First-principles data

Formula  Case  Method  Remark  Change in adsorption energy from the clean surface (positive if weaker) [eV]
adsorbed H<sub>2</sub> on Mo(321) with preadsorbed Si at 16.2 atoms/nm²  surface cell area 1.11 nm²  optB88-vdW//rev-vdW-DF2  the same calculation in rev-vdW-DF2 missed its lab check on clean surfaces; it may split as it lands; it binds differently on the clean surface  0.32